{"compound": "V-doped 2H-WSe2 (P63/mmc, 12.5% of W sites substituted, 2.0×10²¹ cm⁻³)", "system": "bulk layered crystal, periodic array of neutral dopants, at the undoped r2SCAN+rVV10 lattice, no spin-orbit coupling", "method": "r²SCAN on r²SCAN+rVV10 geometries", "remark": "not checked against measurements", "mean energy of the minority-spin V d level in the valence band (above the valence band edge) [eV]": -0.47, "bottom of the minority-spin V d level in the valence band (above the valence band edge) [eV]": -0.88, "top of the minority-spin V d level in the valence band (above the valence band edge) [eV]": 0.06, "filling of the minority-spin V d level in the valence band [%]": 59, "share on V of the minority-spin V d level in the valence band [%]": 28}